Relaxed structures from a DFT study of MoCl5 adsorbed on GaN(0001), with NH2 on three in four of the top Ga atoms and NH3 on the rest

They can include metastable forms and reference structures, such as a clean host or a free molecule. Learned potentials proposed many of the starting structures, and made any amorphous part.

A slab (Cl5Ga48H36MoN60, net moment 1 μB), relaxed in r2SCAN+rVV10 with the first 57 atoms held:
150
Lattice="11.0056 0 0 -5.5028 9.5311 0 0 0 33" pbc="T T F"
H 1.828 0.011 5
H -0.904 1.588 5
H 1.828 3.165 5
H 7.331 3.188 5
H 4.598 4.766 5
H 7.33 6.342 5
H 1.827 6.365 5
H -0.904 7.942 5
H 1.828 9.52 5
N 7.339 0.003 6.02
N 4.586 1.588 5.954
N 10.085 1.588 6.02
N 1.836 3.18 6.02
N 7.339 3.174 6.02
N -0.917 4.766 5.954
N 4.582 4.766 6.02
N -3.667 6.357 6.02
N 1.836 6.351 6.02
N -0.921 7.942 6.02
N 4.586 7.943 5.954
N -3.667 9.528 6.02
Ga 3.708 0.068 6.603
Ga 0.917 1.588 6.64
Ga 6.341 1.589 6.604
Ga 3.708 3.109 6.603
Ga -1.795 3.245 6.604
Ga 0.839 4.766 6.603
Ga 6.42 4.766 6.64
Ga -1.795 6.286 6.603
Ga 3.708 6.422 6.603
Ga 0.917 7.943 6.64
Ga 6.342 7.943 6.603
Ga 3.708 9.463 6.604
N 3.668 0 8.56
N 9.171 0 8.56
N 0.917 1.589 8.56
N 6.42 1.589 8.56
N -1.834 3.177 8.56
N 3.668 3.177 8.56
N 0.917 4.766 8.56
N 6.42 4.766 8.56
N -1.834 6.354 8.56
N 3.668 6.354 8.56
N -4.586 7.943 8.56
N 0.917 7.943 8.56
Ga 1.834 0 9.198
Ga 7.337 0 9.198
Ga -0.917 1.589 9.198
Ga 4.586 1.589 9.198
Ga 1.834 3.177 9.198
Ga 7.337 3.177 9.198
Ga -0.917 4.766 9.198
Ga 4.586 4.766 9.198
Ga -3.668 6.354 9.198
Ga 1.834 6.354 9.198
Ga -0.917 7.943 9.198
Ga 4.586 7.943 9.198
N 1.836 0.003 11.145
N -0.911 1.585 11.137
N 4.585 1.586 11.146
N 1.83 3.171 11.136
N 7.337 3.183 11.135
N -0.92 4.766 11.145
N 4.592 4.764 11.135
N 1.832 6.359 11.135
N 7.333 6.354 11.143
N -0.916 7.941 11.143
N 4.588 7.944 11.145
N 1.83 9.529 11.136
Ga 9.165 0.004 11.783
Ga 0.917 1.586 11.808
Ga 6.426 1.593 11.782
Ga 3.664 3.182 11.779
Ga 9.17 3.167 11.782
Ga 0.922 4.765 11.776
Ga 6.421 4.766 11.804
Ga 3.668 6.349 11.776
Ga -1.84 6.356 11.792
Ga -4.582 7.947 11.795
Ga 0.916 7.944 11.8
Ga -1.834 9.525 11.797
N 9.157 0.005 13.722
N 0.919 1.584 13.746
N 6.43 1.599 13.719
N 3.662 3.186 13.715
N 9.173 3.16 13.72
N 0.924 4.764 13.712
N 6.422 4.767 13.741
N 3.667 6.346 13.711
N -1.844 6.35 13.743
N 0.916 7.943 13.737
N -4.585 7.954 13.747
N -1.824 9.521 13.752
Ga 4.592 1.603 14.292
Ga -0.912 4.752 14.287
Ga 4.571 7.942 14.295
Ga 1.846 0.011 14.418
Ga 7.324 0.003 14.396
Ga 10.093 1.577 14.403
Ga 1.832 3.179 14.398
Ga 7.344 3.186 14.4
Ga 4.586 4.764 14.394
Ga 1.839 6.354 14.38
Ga 7.32 6.356 14.408
Ga -0.905 7.922 14.407
N 7.171 0.082 16.302
N 1.968 0.171 16.316
N 10.102 1.419 16.313
N 4.64 1.72 16.276
N 1.723 3.2 16.307
N 7.476 3.272 16.309
N -0.882 4.654 16.268
N 4.62 4.677 16.303
N 1.891 6.438 16.284
N 7.122 6.405 16.302
N -0.832 7.756 16.32
N 4.456 7.948 16.284
H 4.686 2.728 16.53
H -0.037 4.117 16.542
H 3.561 7.493 16.548
H 5.478 1.212 16.604
H 1.836 2.226 16.598
H -1.747 4.173 16.576
H 5.414 5.256 16.59
H 0.998 6.842 16.575
H 4.484 8.934 16.595
H 8.022 0.451 16.716
H 3.786 1.312 16.662
H -0.079 1.883 16.684
H 9.337 1.959 16.709
H 7.359 2.345 16.71
H 2.528 3.663 16.719
H 6.687 3.791 16.686
H 3.821 5.156 16.71
H 1.884 5.519 16.716
H -0.822 5.588 16.673
H -3.681 7.307 16.713
H 5.237 7.411 16.668
H -1.736 7.521 16.716
H 1.614 8.677 16.69
H 1.095 0.132 16.829
H 7.618 5.705 16.842
H -0.512 8.601 16.781
H -2.879 9.081 16.771
Cl 0.46 5.355 19.244
Cl -0.985 9.463 19.245
Cl -2.396 6.654 19.407
Cl 1.858 8.142 19.475
Mo -0.267 7.402 19.931
Cl -0.31 7.396 22.122

A slab (Cl5Ga48H36MoN60, net moment 1 μB), relaxed in r2SCAN+rVV10 with the first 57 atoms held:
150
Lattice="11.0056 0 0 -5.5028 9.5311 0 0 0 33" pbc="T T F"
H 1.828 0.011 5
H -0.904 1.588 5
H 1.828 3.165 5
H 7.331 3.188 5
H 4.598 4.766 5
H 7.33 6.342 5
H 1.827 6.365 5
H -0.904 7.942 5
H 1.828 9.52 5
N 7.339 0.003 6.02
N 4.586 1.588 5.954
N 10.085 1.588 6.02
N 1.836 3.18 6.02
N 7.339 3.174 6.02
N -0.917 4.766 5.954
N 4.582 4.766 6.02
N -3.667 6.357 6.02
N 1.836 6.351 6.02
N -0.921 7.942 6.02
N 4.586 7.943 5.954
N -3.667 9.528 6.02
Ga 3.708 0.068 6.603
Ga 0.917 1.588 6.64
Ga 6.341 1.589 6.604
Ga 3.708 3.109 6.603
Ga -1.795 3.245 6.604
Ga 0.839 4.766 6.603
Ga 6.42 4.766 6.64
Ga -1.795 6.286 6.603
Ga 3.708 6.422 6.603
Ga 0.917 7.943 6.64
Ga 6.342 7.943 6.603
Ga 3.708 9.463 6.604
N 3.668 0 8.56
N 9.171 0 8.56
N 0.917 1.589 8.56
N 6.42 1.589 8.56
N -1.834 3.177 8.56
N 3.668 3.177 8.56
N 0.917 4.766 8.56
N 6.42 4.766 8.56
N -1.834 6.354 8.56
N 3.668 6.354 8.56
N -4.586 7.943 8.56
N 0.917 7.943 8.56
Ga 1.834 0 9.198
Ga 7.337 0 9.198
Ga -0.917 1.589 9.198
Ga 4.586 1.589 9.198
Ga 1.834 3.177 9.198
Ga 7.337 3.177 9.198
Ga -0.917 4.766 9.198
Ga 4.586 4.766 9.198
Ga -3.668 6.354 9.198
Ga 1.834 6.354 9.198
Ga -0.917 7.943 9.198
Ga 4.586 7.943 9.198
N 1.835 0.008 11.148
N -0.906 1.587 11.139
N 1.832 3.175 11.14
N 7.337 3.181 11.131
N -0.912 4.769 11.15
N 4.588 4.757 11.142
N -3.669 6.356 11.139
N 1.826 6.355 11.14
N -0.916 7.943 11.143
N 4.588 7.942 11.137
N 1.826 9.528 11.133
N 4.583 1.59 11.151
Ga 9.164 0 11.766
Ga 0.924 1.597 11.812
Ga 6.425 1.593 11.782
Ga 3.656 3.176 11.798
Ga 9.17 3.172 11.771
Ga 0.927 4.76 11.796
Ga 6.426 4.766 11.791
Ga -1.837 6.359 11.791
Ga 3.664 6.351 11.766
Ga -4.582 7.947 11.785
Ga 0.914 7.943 11.804
Ga -1.832 9.527 11.797
N 6.43 1.599 13.72
N 9.169 3.167 13.705
N 6.433 4.768 13.724
N -1.841 6.354 13.741
N 3.662 6.35 13.696
N 0.912 7.943 13.74
N -4.587 7.952 13.733
N 3.654 9.529 13.697
N 0.928 1.606 13.762
N 3.643 3.177 13.756
N 0.931 4.753 13.754
N -1.827 9.525 13.75
Ga 4.594 1.592 14.308
Ga -0.918 4.754 14.286
Ga 4.596 4.772 14.348
Ga 4.571 7.941 14.284
Ga 1.839 0.006 14.396
Ga 7.331 -0.001 14.389
Ga 10.082 1.577 14.352
Ga 7.345 3.188 14.392
Ga 1.842 6.363 14.395
Ga 7.324 6.358 14.402
Ga -0.909 7.928 14.418
Ga 1.821 3.184 14.478
N 10.095 1.402 16.238
N 4.645 4.725 16.241
N 7.218 0.081 16.299
N 1.958 0.167 16.282
N 4.78 1.671 16.291
N 7.505 3.309 16.299
N -0.914 4.683 16.267
N 1.945 6.445 16.29
N 7.133 6.438 16.299
N -0.84 7.741 16.312
N 4.467 7.95 16.269
H 5.651 1.147 16.533
N 1.949 3.156 16.536
H 5.459 5.27 16.538
H 3.573 7.484 16.532
H -0.015 1.689 16.613
H 2.034 2.127 16.628
H 4.868 2.663 16.558
H 2.914 3.487 16.631
H -1.801 4.224 16.559
H -0.118 4.153 16.626
H 3.868 5.25 16.627
H -0.838 5.636 16.639
H 1.052 6.809 16.625
H 4.478 8.939 16.572
H 8.08 0.469 16.673
H 9.434 2.021 16.695
H 7.447 2.393 16.733
H 6.716 3.813 16.692
H 1.984 5.525 16.718
H -3.657 7.361 16.659
H 5.255 7.426 16.657
H 1.691 8.672 16.685
H -2.781 9.188 16.708
H 3.992 1.284 16.808
H 7.647 5.76 16.848
H -1.729 7.538 16.751
H -0.398 8.486 16.838
H 1.138 0.034 16.86
Cl -0.194 2.199 19.04
Cl 3.727 4.508 19.048
Cl 2.94 1.33 19.148
Cl 0.554 5.332 19.067
Mo 1.774 3.356 19.198
Cl 1.764 3.395 21.45

A slab (Cl5Ga48H36MoN60, net moment 1 μB), relaxed in r2SCAN+rVV10 with the first 57 atoms held:
150
Lattice="11.0056 0 0 -5.5028 9.5311 0 0 0 33" pbc="T T F"
H 1.828 0.011 5
H -0.904 1.588 5
H 1.828 3.165 5
H 7.331 3.188 5
H 4.598 4.766 5
H 7.33 6.342 5
H 1.827 6.365 5
H -0.904 7.942 5
H 1.828 9.52 5
N 7.339 0.003 6.02
N 4.586 1.588 5.954
N 10.085 1.588 6.02
N 1.836 3.18 6.02
N 7.339 3.174 6.02
N -0.917 4.766 5.954
N 4.582 4.766 6.02
N -3.667 6.357 6.02
N 1.836 6.351 6.02
N -0.921 7.942 6.02
N 4.586 7.943 5.954
N -3.667 9.528 6.02
Ga 3.708 0.068 6.603
Ga 0.917 1.588 6.64
Ga 6.341 1.589 6.604
Ga 3.708 3.109 6.603
Ga -1.795 3.245 6.604
Ga 0.839 4.766 6.603
Ga 6.42 4.766 6.64
Ga -1.795 6.286 6.603
Ga 3.708 6.422 6.603
Ga 0.917 7.943 6.64
Ga 6.342 7.943 6.603
Ga 3.708 9.463 6.604
N 3.668 0 8.56
N 9.171 0 8.56
N 0.917 1.589 8.56
N 6.42 1.589 8.56
N -1.834 3.177 8.56
N 3.668 3.177 8.56
N 0.917 4.766 8.56
N 6.42 4.766 8.56
N -1.834 6.354 8.56
N 3.668 6.354 8.56
N -4.586 7.943 8.56
N 0.917 7.943 8.56
Ga 1.834 0 9.198
Ga 7.337 0 9.198
Ga -0.917 1.589 9.198
Ga 4.586 1.589 9.198
Ga 1.834 3.177 9.198
Ga 7.337 3.177 9.198
Ga -0.917 4.766 9.198
Ga 4.586 4.766 9.198
Ga -3.668 6.354 9.198
Ga 1.834 6.354 9.198
Ga -0.917 7.943 9.198
Ga 4.586 7.943 9.198
N 1.835 0.003 11.143
N -0.913 1.586 11.136
N 4.586 1.587 11.143
N 1.828 3.174 11.137
N 7.338 3.184 11.136
N -0.917 4.766 11.147
N 4.592 4.766 11.137
N 1.832 6.359 11.136
N 7.335 6.354 11.143
N -0.915 7.939 11.145
N 4.587 7.943 11.146
N 1.829 9.528 11.137
Ga 9.165 0.004 11.781
Ga 0.915 1.587 11.803
Ga 6.426 1.594 11.78
Ga 3.664 3.181 11.775
Ga 9.172 3.169 11.785
Ga 0.923 4.769 11.784
Ga 6.422 4.766 11.804
Ga 3.665 6.349 11.78
Ga -1.84 6.354 11.793
Ga -4.581 7.946 11.792
Ga 0.917 7.942 11.803
Ga -1.834 9.527 11.79
N 9.157 0.005 13.72
N 0.916 1.585 13.741
N 6.43 1.602 13.717
N 3.662 3.184 13.709
N 9.176 3.163 13.725
N 0.929 4.774 13.727
N 6.423 4.768 13.741
N -1.845 6.348 13.745
N 3.662 6.347 13.72
N 0.916 7.941 13.742
N -4.582 7.952 13.743
N -1.827 9.527 13.741
Ga 4.592 1.603 14.29
Ga -0.909 4.755 14.298
Ga 4.574 7.943 14.286
Ga 1.843 0.013 14.407
Ga 7.323 0.005 14.39
Ga 10.093 1.575 14.403
Ga 1.834 3.177 14.389
Ga 7.345 3.187 14.401
Ga 4.585 4.761 14.389
Ga 1.841 6.363 14.408
Ga 7.32 6.355 14.411
Ga -0.913 7.929 14.393
N 7.159 0.077 16.293
N 1.989 0.151 16.306
N 10.106 1.399 16.312
N 4.642 1.694 16.277
N 1.722 3.169 16.294
N 7.476 3.272 16.312
N -0.869 4.633 16.289
N 4.623 4.645 16.291
N 1.87 6.418 16.346
N 7.121 6.394 16.31
N -0.857 7.74 16.288
N 4.478 7.94 16.27
H 4.69 2.701 16.537
H -0.029 4.079 16.547
H 5.484 1.18 16.589
H 1.836 2.191 16.572
H -1.741 4.158 16.585
H 5.394 5.241 16.596
H 0.952 6.806 16.59
H 3.592 7.49 16.554
H 4.506 8.924 16.588
H 8.013 0.432 16.712
H 3.786 1.283 16.656
H -0.071 1.852 16.687
H 9.343 1.933 16.72
H 7.378 2.339 16.704
H 2.517 3.626 16.728
H 6.664 3.762 16.679
H 3.811 5.081 16.716
H 1.82 5.464 16.695
H -0.795 5.562 16.703
H -3.654 7.285 16.73
H -1.724 7.424 16.705
H 5.259 7.399 16.652
H 1.586 8.671 16.677
H -2.838 9.035 16.695
H 1.128 0.066 16.836
H 7.593 5.664 16.832
H -0.507 8.518 16.834
Cl 3.031 8.806 19.224
Cl 1.477 4.69 19.271
Cl 4.362 5.963 19.351
Cl 0.152 7.539 19.406
Mo 2.263 6.751 19.858
Cl 2.311 6.761 22.05

A slab (Cl5Ga48H36MoN60, net moment 1 μB), relaxed in r2SCAN+rVV10 with the first 57 atoms held:
150
Lattice="11.0056 0 0 -5.5028 9.5311 0 0 0 33" pbc="T T F"
H 1.828 0.011 5
H -0.904 1.588 5
H 1.828 3.165 5
H 7.331 3.188 5
H 4.598 4.766 5
H 7.33 6.342 5
H 1.827 6.365 5
H -0.904 7.942 5
H 1.828 9.52 5
N 7.339 0.003 6.02
N 4.586 1.588 5.954
N 10.085 1.588 6.02
N 1.836 3.18 6.02
N 7.339 3.174 6.02
N -0.917 4.766 5.954
N 4.582 4.766 6.02
N -3.667 6.357 6.02
N 1.836 6.351 6.02
N -0.921 7.942 6.02
N 4.586 7.943 5.954
N -3.667 9.528 6.02
Ga 3.708 0.068 6.603
Ga 0.917 1.588 6.64
Ga 6.341 1.589 6.604
Ga 3.708 3.109 6.603
Ga -1.795 3.245 6.604
Ga 0.839 4.766 6.603
Ga 6.42 4.766 6.64
Ga -1.795 6.286 6.603
Ga 3.708 6.422 6.603
Ga 0.917 7.943 6.64
Ga 6.342 7.943 6.603
Ga 3.708 9.463 6.604
N 3.668 0 8.56
N 9.171 0 8.56
N 0.917 1.589 8.56
N 6.42 1.589 8.56
N -1.834 3.177 8.56
N 3.668 3.177 8.56
N 0.917 4.766 8.56
N 6.42 4.766 8.56
N -1.834 6.354 8.56
N 3.668 6.354 8.56
N -4.586 7.943 8.56
N 0.917 7.943 8.56
Ga 1.834 0 9.198
Ga 7.337 0 9.198
Ga -0.917 1.589 9.198
Ga 4.586 1.589 9.198
Ga 1.834 3.177 9.198
Ga 7.337 3.177 9.198
Ga -0.917 4.766 9.198
Ga 4.586 4.766 9.198
Ga -3.668 6.354 9.198
Ga 1.834 6.354 9.198
Ga -0.917 7.943 9.198
Ga 4.586 7.943 9.198
N 1.836 0.003 11.143
N -0.912 1.584 11.138
N 4.587 1.587 11.146
N 1.83 3.172 11.135
N 7.337 3.182 11.138
N -0.919 4.766 11.144
N 4.592 4.765 11.135
N 1.832 6.36 11.136
N 7.333 6.354 11.143
N -0.915 7.94 11.144
N 4.587 7.946 11.146
N 1.829 9.529 11.137
Ga 9.162 0.004 11.787
Ga 0.917 1.587 11.804
Ga 6.427 1.592 11.785
Ga 3.665 3.183 11.777
Ga 9.172 3.169 11.781
Ga 0.922 4.766 11.775
Ga 6.421 4.766 11.804
Ga 3.668 6.349 11.776
Ga -1.84 6.354 11.79
Ga -4.582 7.947 11.793
Ga 0.917 7.945 11.802
Ga -1.834 9.526 11.792
N 9.15 0.004 13.731
N 0.919 1.585 13.741
N 6.43 1.598 13.728
N 3.662 3.188 13.712
N 9.176 3.162 13.719
N 0.925 4.764 13.712
N 6.422 4.768 13.741
N -1.846 6.347 13.74
N 3.666 6.347 13.713
N 0.916 7.946 13.742
N -4.585 7.954 13.745
N -1.826 9.525 13.743
Ga 4.588 1.604 14.288
Ga -0.909 4.753 14.292
Ga 4.571 7.942 14.292
Ga 1.845 0.013 14.409
Ga 7.315 0.004 14.409
Ga -0.911 1.578 14.396
Ga 1.833 3.178 14.394
Ga 7.348 3.189 14.397
Ga 4.586 4.764 14.393
Ga 1.838 6.354 14.38
Ga 7.321 6.356 14.408
Ga -0.913 7.924 14.398
N 7.202 0.042 16.347
N 1.995 0.162 16.307
N 10.122 1.412 16.303
N 4.646 1.721 16.27
N 1.739 3.195 16.304
N 7.497 3.293 16.301
N -0.851 4.657 16.279
N 4.631 4.672 16.302
N 1.888 6.429 16.289
N 7.125 6.411 16.308
N -0.832 7.719 16.288
N 4.483 7.935 16.284
H 4.699 2.727 16.529
H -0.007 4.112 16.542
H 5.474 1.214 16.608
H 1.848 2.218 16.589
H -1.721 4.189 16.59
H 5.422 5.253 16.589
H 0.985 6.813 16.579
H 5.274 7.396 16.648
H 3.597 7.476 16.562
H 4.512 8.918 16.602
H 8.076 0.426 16.7
H 3.795 1.318 16.668
H -0.042 1.844 16.673
H 9.378 1.959 16.726
H 7.441 2.371 16.725
H 2.557 3.644 16.705
H 6.686 3.768 16.687
H 3.832 5.141 16.718
H 1.899 5.505 16.71
H -0.776 5.604 16.657
H -3.63 7.31 16.702
H -1.711 7.476 16.726
H 1.73 8.606 16.669
H -2.809 9.078 16.707
H 1.143 0.068 16.847
H 7.616 5.691 16.828
H -0.431 8.487 16.812
Cl -1.041 9.471 19.19
Cl 8.826 0.577 19.32
Cl 6.309 2.473 19.366
Cl 1.466 7.566 19.388
Mo 6.635 0.25 19.865
Cl 6.563 0.26 22.056

A slab (Cl5Ga48H36MoN60, net moment 1 μB), relaxed in r2SCAN+rVV10 with the first 57 atoms held:
150
Lattice="11.0056 0 0 -5.5028 9.5311 0 0 0 33" pbc="T T F"
H 1.828 0.011 5
H -0.904 1.588 5
H 1.828 3.165 5
H 7.331 3.188 5
H 4.598 4.766 5
H 7.33 6.342 5
H 1.827 6.365 5
H -0.904 7.942 5
H 1.828 9.52 5
N 7.339 0.003 6.02
N 4.586 1.588 5.954
N 10.085 1.588 6.02
N 1.836 3.18 6.02
N 7.339 3.174 6.02
N -0.917 4.766 5.954
N 4.582 4.766 6.02
N -3.667 6.357 6.02
N 1.836 6.351 6.02
N -0.921 7.942 6.02
N 4.586 7.943 5.954
N -3.667 9.528 6.02
Ga 3.708 0.068 6.603
Ga 0.917 1.588 6.64
Ga 6.341 1.589 6.604
Ga 3.708 3.109 6.603
Ga -1.795 3.245 6.604
Ga 0.839 4.766 6.603
Ga 6.42 4.766 6.64
Ga -1.795 6.286 6.603
Ga 3.708 6.422 6.603
Ga 0.917 7.943 6.64
Ga 6.342 7.943 6.603
Ga 3.708 9.463 6.604
N 3.668 0 8.56
N 9.171 0 8.56
N 0.917 1.589 8.56
N 6.42 1.589 8.56
N -1.834 3.177 8.56
N 3.668 3.177 8.56
N 0.917 4.766 8.56
N 6.42 4.766 8.56
N -1.834 6.354 8.56
N 3.668 6.354 8.56
N -4.586 7.943 8.56
N 0.917 7.943 8.56
Ga 1.834 0 9.198
Ga 7.337 0 9.198
Ga -0.917 1.589 9.198
Ga 4.586 1.589 9.198
Ga 1.834 3.177 9.198
Ga 7.337 3.177 9.198
Ga -0.917 4.766 9.198
Ga 4.586 4.766 9.198
Ga -3.668 6.354 9.198
Ga 1.834 6.354 9.198
Ga -0.917 7.943 9.198
Ga 4.586 7.943 9.198
N -0.917 1.586 11.133
N 4.588 1.588 11.149
N 7.335 3.184 11.132
N -0.918 4.771 11.144
N 4.592 4.764 11.143
N 1.833 6.362 11.14
N 7.335 6.353 11.141
N -0.915 7.943 11.142
N 4.587 7.94 11.139
N -3.665 9.529 11.143
N 1.827 9.528 11.134
N 1.834 3.173 11.155
Ga 0.907 1.569 11.774
Ga 6.432 1.593 11.791
Ga 3.685 3.178 11.776
Ga 9.166 3.175 11.776
Ga 0.915 4.782 11.764
Ga 6.427 4.768 11.811
Ga -1.841 6.363 11.798
Ga 3.668 6.352 11.789
Ga 0.914 7.948 11.812
Ga 6.42 7.939 11.795
Ga -1.828 9.525 11.801
Ga 3.659 9.527 11.778
N 9.164 0.003 13.705
N 0.909 1.57 13.735
N 6.434 1.601 13.722
N 9.171 3.175 13.702
N 0.924 4.769 13.739
N 6.422 4.771 13.741
N -1.839 6.355 13.742
N 3.666 6.35 13.721
N 0.915 7.941 13.743
N -4.588 7.95 13.737
N -1.824 9.525 13.745
N 3.667 3.176 13.761
Ga 1.821 3.162 14.158
Ga 4.606 1.572 14.343
Ga -0.927 4.756 14.309
Ga 4.575 7.95 14.317
Ga 7.337 0 14.404
Ga 10.065 1.59 14.383
Ga 7.345 3.192 14.412
Ga 4.596 4.788 14.422
Ga 1.85 6.374 14.427
Ga 7.326 6.358 14.421
Ga -0.906 7.928 14.432
Ga -3.652 9.518 14.41
N 7.232 0.09 16.3
N 1.967 0.19 16.272
N 10.095 1.451 16.255
N 4.832 1.706 16.286
N 7.548 3.342 16.3
N 4.737 4.642 16.292
N -0.875 4.715 16.273
N 1.917 6.504 16.299
N 7.136 6.469 16.304
N -0.841 7.753 16.318
N 4.468 7.967 16.296
H 5.705 1.182 16.523
H 4.952 2.716 16.507
H -1.761 4.264 16.583
H 5.477 5.286 16.582
H -0.809 5.674 16.635
H 3.565 7.518 16.556
H 4.487 8.951 16.613
H 8.085 0.493 16.68
H -0.007 1.675 16.651
H 9.457 2.067 16.747
H 6.734 3.811 16.69
H -0.088 4.188 16.662
H 1.002 6.783 16.652
H -3.659 7.395 16.659
H 5.243 7.433 16.697
H 1.713 8.68 16.688
H -2.722 9.326 16.726
H 1.972 1.991 16.812
H 7.538 2.438 16.761
H 2.171 5.682 16.837
H -1.737 7.589 16.758
H -0.381 8.495 16.834
H 1.179 0.05 16.894
H 4.095 1.38 16.915
H 2.795 3.423 16.93
H 3.954 4.899 16.883
H 7.626 5.791 16.875
N 1.911 2.973 17.154
Cl 0.329 1.089 19.084
Cl 2.929 4.986 19.07
Cl 3.619 1.518 19.175
Mo 1.684 2.981 19.212
Cl -0.261 4.259 19.309
Cl 2.002 2.927 21.459

A slab (Cl5Ga48H36MoN60, net moment 1 μB), relaxed in r2SCAN+rVV10 with the first 57 atoms held:
150
Lattice="11.0056 0 0 -5.5028 9.5311 0 0 0 33" pbc="T T F"
H 1.828 0.011 5
H -0.904 1.588 5
H 1.828 3.165 5
H 7.331 3.188 5
H 4.598 4.766 5
H 7.33 6.342 5
H 1.827 6.365 5
H -0.904 7.942 5
H 1.828 9.52 5
N 7.339 0.003 6.02
N 4.586 1.588 5.954
N 10.085 1.588 6.02
N 1.836 3.18 6.02
N 7.339 3.174 6.02
N -0.917 4.766 5.954
N 4.582 4.766 6.02
N -3.667 6.357 6.02
N 1.836 6.351 6.02
N -0.921 7.942 6.02
N 4.586 7.943 5.954
N -3.667 9.528 6.02
Ga 3.708 0.068 6.603
Ga 0.917 1.588 6.64
Ga 6.341 1.589 6.604
Ga 3.708 3.109 6.603
Ga -1.795 3.245 6.604
Ga 0.839 4.766 6.603
Ga 6.42 4.766 6.64
Ga -1.795 6.286 6.603
Ga 3.708 6.422 6.603
Ga 0.917 7.943 6.64
Ga 6.342 7.943 6.603
Ga 3.708 9.463 6.604
N 3.668 0 8.56
N 9.171 0 8.56
N 0.917 1.589 8.56
N 6.42 1.589 8.56
N -1.834 3.177 8.56
N 3.668 3.177 8.56
N 0.917 4.766 8.56
N 6.42 4.766 8.56
N -1.834 6.354 8.56
N 3.668 6.354 8.56
N -4.586 7.943 8.56
N 0.917 7.943 8.56
Ga 1.834 0 9.198
Ga 7.337 0 9.198
Ga -0.917 1.589 9.198
Ga 4.586 1.589 9.198
Ga 1.834 3.177 9.198
Ga 7.337 3.177 9.198
Ga -0.917 4.766 9.198
Ga 4.586 4.766 9.198
Ga -3.668 6.354 9.198
Ga 1.834 6.354 9.198
Ga -0.917 7.943 9.198
Ga 4.586 7.943 9.198
N 1.834 0.003 11.143
N -0.913 1.585 11.137
N 4.586 1.588 11.144
N 1.829 3.172 11.136
N 7.337 3.183 11.137
N -0.919 4.765 11.145
N 4.591 4.765 11.136
N 1.831 6.358 11.136
N 7.333 6.353 11.143
N -0.916 7.939 11.143
N 4.586 7.944 11.146
N 1.83 9.529 11.136
Ga 9.164 0.004 11.785
Ga 0.915 1.587 11.805
Ga 6.426 1.593 11.783
Ga 3.664 3.182 11.778
Ga 9.171 3.168 11.786
Ga 0.921 4.766 11.78
Ga 6.42 4.765 11.806
Ga 3.666 6.349 11.78
Ga -1.84 6.353 11.791
Ga -4.583 7.945 11.794
Ga 0.918 7.944 11.8
Ga -1.834 9.527 11.788
N 9.155 0.004 13.725
N 0.916 1.586 13.742
N 6.43 1.598 13.722
N 3.661 3.186 13.713
N 9.173 3.162 13.725
N 0.923 4.765 13.717
N 6.42 4.766 13.742
N -1.845 6.347 13.742
N 3.661 6.346 13.717
N 0.915 7.944 13.736
N -4.586 7.953 13.745
N -1.827 9.527 13.738
Ga 4.59 1.604 14.291
Ga -0.911 4.754 14.301
Ga 4.57 7.941 14.295
Ga 1.843 0.014 14.407
Ga 7.322 0.002 14.402
Ga 10.093 1.576 14.405
Ga 1.832 3.178 14.398
Ga 7.343 3.187 14.404
Ga 4.584 4.764 14.397
Ga 1.832 6.356 14.394
Ga 7.32 6.355 14.41
Ga -0.912 7.928 14.388
N 7.175 0.075 16.312
N 2.001 0.162 16.301
N 10.102 1.402 16.314
N 4.638 1.703 16.276
N 1.726 3.192 16.305
N 7.478 3.261 16.312
N -0.864 4.634 16.287
N 4.615 4.671 16.305
N 1.878 6.432 16.304
N 7.124 6.39 16.3
N -0.862 7.755 16.281
N 4.465 7.941 16.284
H 4.681 2.707 16.54
H -0.017 4.087 16.542
H 5.478 1.194 16.596
H 1.841 2.218 16.595
H -1.729 4.155 16.593
H 5.41 5.247 16.596
H 0.988 6.846 16.595
H 3.571 7.488 16.552
H 4.496 8.928 16.596
H 8.04 0.428 16.713
H 3.782 1.286 16.654
H -0.068 1.838 16.694
H 9.349 1.951 16.718
H 7.362 2.33 16.704
H 2.534 3.651 16.715
H 6.692 3.777 16.697
H 3.816 5.148 16.712
H 1.853 5.503 16.714
H -0.798 5.56 16.71
H -3.689 7.283 16.737
H -1.714 7.413 16.71
H 5.246 7.402 16.665
H 1.603 8.667 16.694
H -2.842 9.026 16.684
H 1.143 0.088 16.836
H 7.601 5.682 16.845
H -0.524 8.533 16.833
Cl -1.874 6.425 19.247
Cl -0.797 9.461 19.349
Cl -4.517 8.246 19.358
Mo -2.501 8.394 20.361
Cl 2.343 0.85 21.328
Cl -2.259 7.403 22.334
